| Formula | Symmetry | Functional | E(VB) − E(VB−1) [eV] |
|---|---|---|---|
| GaCdIO<sub>6</sub> | P-31c | r2SCAN meta-GGA | 0.00 |
| CsLaSe<sub>2</sub>O<sub>6</sub> | C2/c | r2SCAN meta-GGA | 0.00 |
| SnBiBS<sub>4</sub> | P2<sub>1</sub> | r2SCAN+rVV10 | 0.38 |
| PdNa<sub>2</sub>SeS | Cmc2<sub>1</sub> | r2SCAN meta-GGA | 0.03 |